At the SCAN level, AlAs4BiGa2In2 [C222_1, No. 20] (remark: doubtful: it includes the strain energy of another functional's geometry) shows an energy of mixing from In2Al3As4Bi and In2Ga3As4Bi in the I-4m2 structure of 10.37 meV/atom.